Computed values

When a Ga-for-Al substitution (Ga_Al) in Al1 Ni1 Ta4 (P4/mcc) (1 in 4) is calculated with PBEsol+DMFT, the largest local d moment surviving at long times in the paramagnet is 0.050 Bohr magnetons and the largest equal-time local magnetic moment of any d shell is 1.089 Bohr magnetons. We ran PBEsol+DMFT on the (100) surface of Cr2B (I4/mcm) (5.1 Å film) and found that its largest local d moment surviving at long times in the paramagnet is 3.879 Bohr magnetons and its largest equal-time local magnetic moment of any d shell is 4.054 Bohr magnetons. We ran PBEsol+DMFT on C1 Ga1 Mn1 Ti1 (P-6m2) and found that its largest local d moment surviving at long times in the paramagnet is 1.095 Bohr magnetons and its largest equal-time local magnetic moment of any d shell is 2.221 Bohr magnetons. When Cr1 Pt12 V3 (Im-3m) is calculated with PBEsol+DMFT, the largest local d moment surviving at long times in the paramagnet is 4.036 Bohr magnetons and the largest equal-time local magnetic moment of any d shell is 4.168 Bohr magnetons. When neutral Fe on the Bi site (Fe_Bi) in Al1 Bi2 Fe1 O6 (R-3) (40-atom cell) is calculated with PBEsol+DMFT (remark: not the ground state), the largest local d moment surviving at long times in the paramagnet is 4.794 Bohr magnetons and the largest equal-time local magnetic moment of any d shell is 4.814 Bohr magnetons. When a W-for-Mo substitution (W_Mo) in Co4 Mo1 Pt1 (F-43m) (1 in 4) is calculated with PBEsol+DMFT, the largest local d moment surviving at long times in the paramagnet is 0.475 Bohr magnetons and the largest equal-time local magnetic moment of any d shell is 1.794 Bohr magnetons. When Ga3 Hf1 Nb2 (P2/m) is calculated with PBEsol+DMFT, the largest local d moment surviving at long times in the paramagnet is 0.073 Bohr magnetons, the largest equal-time local magnetic moment of any d shell is 1.701 Bohr magnetons and the QP mass enhancement is 1.067. We ran PBEsol+DMFT on the (0001) surface plane of Co1 Ir4 (R-3m) (10.8 Å film) and found that its largest local d moment surviving at long times in the paramagnet is 0.698 Bohr magnetons, its largest equal-time local magnetic moment of any d shell is 1.604 Bohr magnetons and its QP mass enhancement is 1.352. We ran PBEsol+DMFT on Fe substituting for Zn in wurtzite ZnTe (P63mc) (12.5% Fe) and found that its largest local d moment surviving at long times in the paramagnet is 3.847 Bohr magnetons and its largest equal-time local magnetic moment of any d shell is 3.874 Bohr magnetons. When the (110) surface plane of Mg1 Ti1 Zn2 (Fm-3m) (4.5 Å film) is calculated with PBEsol+DMFT, the largest local d moment surviving at long times in the paramagnet is 0.770 Bohr magnetons, the largest equal-time local magnetic moment of any d shell is 1.979 Bohr magnetons and the QP mass enhancement is 1.438. We ran PBEsol+DMFT on the neutral vanadium vacancy (Vac_V) (site 1 of 2) in C4 V3 Zr1 (R-3m) (32-atom cell) and found that its largest local d moment surviving at long times in the paramagnet is 0.154 Bohr magnetons and its largest equal-time local magnetic moment of any d shell is 1.721 Bohr magnetons. When the neutral I vacancy (V_I) (next to 1 Zr) in Cu1 I6 Zr1 (C2) (32-atom cell) is calculated with PBEsol+DMFT, the largest local d moment surviving at long times in the paramagnet is 0.004 Bohr magnetons and the largest equal-time local magnetic moment of any d shell is 0.118 Bohr magnetons. When a Sb-for-Au substitution (Sb_Au) in Au1 Cr1 Mn2 N1 (P2) (1 in 6) is calculated with PBEsol+DMFT, the largest local d moment surviving at long times in the paramagnet is 3.143 Bohr magnetons and the largest equal-time local magnetic moment of any d shell is 3.406 Bohr magnetons. We ran PBEsol+DMFT on Bi4 Mn1 Ru1 (P2/m) and found that its largest local d moment surviving at long times in the paramagnet is 3.477 Bohr magnetons and its largest equal-time local magnetic moment of any d shell is 3.622 Bohr magnetons. We ran PBEsol+DMFT on Bi2 Ni1 O8 Pt1 (P2/m) and found that its largest local d moment surviving at long times in the paramagnet is 1.755 Bohr magnetons and its largest equal-time local magnetic moment of any d shell is 1.835 Bohr magnetons. When Ge1 Nb1 Ni1 (Pnma) is calculated with PBEsol+DMFT, the largest local d moment surviving at long times in the paramagnet is 0.112 Bohr magnetons, the largest equal-time local magnetic moment of any d shell is 1.734 Bohr magnetons and the QP mass enhancement is 1.207. We ran PBEsol+DMFT on neutral Mn on the Mg site (Mn_Mg) (next to 12 Mg) in Mg14 Mn1 Y1 (P-6m2) (32-atom cell) and found that its largest local d moment surviving at long times in the paramagnet is 3.654 Bohr magnetons and its largest equal-time local magnetic moment of any d shell is 3.733 Bohr magnetons. We ran PBEsol+DMFT on a Nb-for-Zn substitution (Nb_Zn) in chalcopyrite ZnSiAs2 (I-42d) (10% Nb) and found that its largest local d moment surviving at long times in the paramagnet is 1.180 Bohr magnetons and its largest equal-time local magnetic moment of any d shell is 1.901 Bohr magnetons. We ran PBEsol+DMFT on Co1 Si4 (P3121) and found that its largest local d moment surviving at long times in the paramagnet is 0.027 Bohr magnetons and its largest equal-time local magnetic moment of any d shell is 1.308 Bohr magnetons. We ran PBEsol+DMFT on SrRu2O6 (P-31m) and found that its largest local d moment surviving at long times in the paramagnet is 0.797 Bohr magnetons, its largest equal-time local magnetic moment of any d shell is 1.862 Bohr magnetons and its QP mass enhancement is 1.933. We ran PBEsol+DMFT on CaNbSi2O7 (C2) and found that its largest local d moment surviving at long times in the paramagnet is 0.933 Bohr magnetons and its largest equal-time local magnetic moment of any d shell is 1.480 Bohr magnetons. We ran PBEsol+DMFT on a Mg-for-Al substitution (Mg_Al) in Mn2AlB2 MAB phase (1 in 5) and found that its largest local d moment surviving at long times in the paramagnet is 0.521 Bohr magnetons and its largest equal-time local magnetic moment of any d shell is 1.890 Bohr magnetons. When Al1 Sn1 V6 (Pm-3) is calculated with PBEsol+DMFT, the largest local d moment surviving at long times in the paramagnet is 0.449 Bohr magnetons and the largest equal-time local magnetic moment of any d shell is 1.951 Bohr magnetons. When Mg substituting for Mn in Mn2B (I4/mcm) (1 in 16) is calculated with PBEsol+DMFT, the largest local d moment surviving at long times in the paramagnet is 1.084 Bohr magnetons and the largest equal-time local magnetic moment of any d shell is 2.229 Bohr magnetons. When a Ni-for-Co substitution (Ni_Co) in Co2 Ge1 Zn1 (P4/mmm) (1 in 16) is calculated with PBEsol+DMFT, the largest local d moment surviving at long times in the paramagnet is 0.227 Bohr magnetons and the largest equal-time local magnetic moment of any d shell is 1.353 Bohr magnetons. When the (101) surface of Fe3B2 (P4/mbm) (5.0 Å film) is calculated with PBEsol+DMFT, the largest local d moment surviving at long times in the paramagnet is 2.129 Bohr magnetons and the largest equal-time local magnetic moment of any d shell is 2.517 Bohr magnetons. We ran PBEsol+DMFT on the (110) surface plane of Mn1 Rh1 Te1 (F-43m) (4.3 Å film) and found that its largest local d moment surviving at long times in the paramagnet is 3.990 Bohr magnetons and its largest equal-time local magnetic moment of any d shell is 4.079 Bohr magnetons. When Cr1 Mn2 Ni1 (Fm-3m) is calculated with PBEsol+DMFT, the largest local d moment surviving at long times in the paramagnet is 1.844 Bohr magnetons, the largest equal-time local magnetic moment of any d shell is 2.658 Bohr magnetons and the QP mass enhancement is 3.235. We ran PBEsol+DMFT on Mn3FePt2Ni6 (Pmm2) and found that its largest local d moment surviving at long times in the paramagnet is 3.561 Bohr magnetons and its largest equal-time local magnetic moment of any d shell is 3.722 Bohr magnetons. We ran PBEsol+DMFT on the (11-20) surface plane of Au1 Fe1 Pt2 (R-3m) (5.5 Å film) and found that its largest local d moment surviving at long times in the paramagnet is 2.969 Bohr magnetons and its largest equal-time local magnetic moment of any d shell is 3.088 Bohr magnetons. We ran PBEsol+DMFT on Hf1 In1 Pt1 Rh1 (I-4m2) and found that its largest local d moment surviving at long times in the paramagnet is 0.078 Bohr magnetons, its largest equal-time local magnetic moment of any d shell is 1.189 Bohr magnetons and its QP mass enhancement is 1.039. We ran PBEsol+DMFT on Y2MnSeS3 (R-3m) and found that its largest local d moment surviving at long times in the paramagnet is 4.751 Bohr magnetons and its largest equal-time local magnetic moment of any d shell is 4.778 Bohr magnetons.